Calculated properties

* clean NiSi(010) (Pnma setting, b the shortest axis), Cl atom (bonded to Si; one of 5 alike) of intact adsorbed Si2Cl6, coverage 0.89 per nm²: PBEsol ΔSCF on r2SCAN+rVV10 geometries (remark: its lab check passed, but had no case like this; the thin slab distorts; the surface is metastable, as it has a lower form; at best metastable, as a reacted form is lower; a charge-transfer final state, so the main line may lie higher) core-level Cl 2p3/2 binding energy (from the Fermi level, calibrated to one measured line) 200.57 eV
* adsorbate-free Ru (0001) facet, Cl atom (in Cl3Hf; bonded to Hf, and to Ru of the surface; one of 2 alike) of the adsorbed product of the step HfCl4 → HfCl3* + Cl*, coverage 0.99 per nm²: r2SCAN ΔSCF on r2SCAN+rVV10 geometries (remark: its lab check passed, but had no case like this; the product may have lower forms) core-level Cl 2p3/2 binding energy (from the Fermi level, calibrated to one measured line) 199.14 eV
* α-cristobalite SiO2(101) with 4.9 single silanols per nm², Cl atom (in CH3Cl2HfO; bonded to Hf; Cl-Hf 2.39 Å) of the adsorbed product of the step O-HfCl3* + MeOH → O-HfCl2(OMe)* + HCl (earlier: HfCl4 binds at O-H and loses Cl as HCl), coverage 0.61 per nm²: HSE06 ΔSCF on r2SCAN+rVV10 geometries (remark: its lab check passed, but had no case like this; the product may have lower forms) core-level Cl 2p3/2 binding energy (from the vacuum level of the adsorbate-free surface, calibrated to one measured line) 204.83 eV
* Mo(110), with half a layer of O in threefold hollows (2×1), Cl atom (bonded to Mo; one of 2 alike) of intact adsorbed MoO2Cl2, coverage 0.89 per nm²: PBEsol ΔSCF on r2SCAN+rVV10 geometries (remark: its lab check passed, but had no case like this; partly dissociated, with a bond stretched by over 18%) core-level Cl 2p3/2 binding energy (from the Fermi level, calibrated to one measured line) 198.04 eV
* bare α-Al2O3(0001), Cl atom (bonded to Al of the surface; Cl-surface Al 2.13 Å) of reacted SiH2Cl2 (split into SiH2 (on O) and 2 × Cl (on Al)), coverage 0.73 per nm²: PBEsol ΔSCF on r2SCAN+rVV10 geometries (remark: its lab check passed, but had no case like this; other products may be lower) core-level Cl 2p3/2 binding energy (from the vacuum level of the adsorbate-free surface, calibrated to one measured line) 202.91 eV
* amorphous InGaZnO4 with 6.9 OH per nm², Cl atom (bonded to Si, and to Zn of the surface) of intact adsorbed Si2Cl6, coverage 0.86 per nm²: r2SCAN ΔSCF on r2SCAN+rVV10 geometries (remark: its lab check passed, but had no case like this; one small patch, and a learned potential made the glass; the surface is metastable, as it has a lower form; at best metastable, as a reacted form is lower; a bond of the surface opens) core-level Cl 2p3/2 binding energy (from the vacuum level of the adsorbate-free surface, calibrated to one measured line) 203.71 eV
* bare Si(100) slab with p(2×2) dimer buckling, Cl atom (bonded to P; one of 3 alike) of intact adsorbed PCl3, coverage 0.85 per nm²: r2SCAN ΔSCF on r2SCAN+rVV10 geometries (remark: its lab check passed, but had no case like this; at best metastable, as a reacted form is lower; less sure, as electrons probably drifted into a level that the hole pulls down) core-level Cl 2p3/2 binding energy (from the vacuum level of the adsorbate-free surface, calibrated to one measured line) 205.22 eV
* adsorbate-free Ir (111) facet, Cl atom (bonded to Ti) of intact adsorbed TiCl4, coverage 0.98 per nm²: RPBE ΔSCF on r2SCAN+rVV10 geometries (remark: its lab check passed, but had no case like this) core-level Cl 2p3/2 binding energy (from the Fermi level, calibrated to one measured line) 197.82 eV
* β-Si3N4(0001) surface with 6.0 NH2 and 6.0 NH groups per nm², Cl atom (bonded to Si; Cl-Si 2.04 Å; one of 4 alike) of intact adsorbed Si2Cl6, coverage 0.67 per nm²: r2SCAN ΔSCF on r2SCAN+rVV10 geometries (remark: its lab check passed, but had no case like this) core-level Cl 2p3/2 binding energy (from the vacuum level of the adsorbate-free surface, calibrated to one measured line) 203.94 eV
* AlN(0001) with 0.75 F per top-layer Al atom, Cl atom (bonded to Al of the surface) of reacted SiCl4 (split into Cl3Si (on F) and Cl (on Al)), coverage 1.00 per nm²: r2SCAN ΔSCF on r2SCAN+rVV10 geometries (remark: its lab check passed, but had no case like this; the slab has an unscreened polarization field; the slab's own field lowers the top's lines by roughly 0.55 eV against the substrate's; other products may be lower) core-level Cl 2p3/2 binding energy (from the vacuum level of the adsorbate-free surface, calibrated to one measured line) 205.64 eV
* bare RuAl(110) surface, Cl atom (bonded to Si, and to Ru of the surface; one of 2 alike) of intact adsorbed SiHCl3, coverage 1.00 per nm²: RPBE ΔSCF on r2SCAN+rVV10 geometries (remark: its lab check passed, but had no case like this; at best metastable, as a reacted form is lower) core-level Cl 2p3/2 binding energy (from the Fermi level, calibrated to one measured line) 200.59 eV
* HfO2(001) (monoclinic, clean surface), Cl atom (bonded to Hf of the surface; accepting an H bond from O) of reacted HCl (split into Cl (on Hf) and H (on O)), coverage 0.95 per nm²: r2SCAN ΔSCF on r2SCAN+rVV10 geometries (remark: its lab check passed, but had no case like this; the surface is metastable, as it has a lower form; other products may be lower) core-level Cl 2p3/2 binding energy (from the vacuum level of the adsorbate-free surface, calibrated to one measured line) 204.44 eV
* HfO2 on Si(001), added Cl atom (bonded to 1 Si at 2.08 Å; 1.3 Å into the amorphous HfO2 from the interface) at a Si dangling bond (backed by three Si) with added Cl (charge 0; 0.3 Å into the amorphous HfO2 from the interface) in a stack: r2SCAN ΔSCF on HSE06 geometries (remark: atoms' shifts narrowly missed their lab check; one small model of the interface) core-level Cl 2p3/2 binding energy (from the valence band maximum of Si, calibrated to one measured line) 198.61 eV
* adsorbate-free CoSi2(111) cut to expose an intact Si-Co-Si sandwich layer, Cl atom (bonded to Si and Co of the surface) of reacted ZrCl4 (split into Cl3Zr (on Co and Si) and Cl (on Co and Si)), coverage 0.91 per nm²: RPBE ΔSCF on r2SCAN+rVV10 geometries (remark: its lab check passed, but had no case like this; other products may be lower) core-level Cl 2p3/2 binding energy (from the Fermi level, calibrated to one measured line) 198.86 eV
* adsorbate-free Cu (111) facet, Cl atom (bonded to Mo, and to 2 Cu of the surface; one of 2 alike) of intact adsorbed MoCl5, coverage 1.14 per nm²: RPBE ΔSCF on r2SCAN+rVV10 geometries (remark: its lab check passed, but had no case like this; may include a change of magnetic state) core-level Cl 2p3/2 binding energy (from the Fermi level, calibrated to one measured line) 198.52 eV
* (OH + H)/Si0.5Ge0.5(100) (Si–OH and Ge–H on each dimer, alternate sides of the row), Cl atom (in ClMoO2; bonded to Mo) of the adsorbed product of the step O-H* + MoO2Cl2 → O-MoO2Cl* + HCl, coverage 0.82 per nm²: PBEsol ΔSCF on r2SCAN+rVV10 geometries (remark: its lab check passed, but had no case like this; one random arrangement of the alloy; the product may have lower forms; less sure, as electrons probably drifted into a level that the hole pulls down) core-level Cl 2p3/2 binding energy (from the vacuum level of the adsorbate-free surface, calibrated to one measured line) 204.24 eV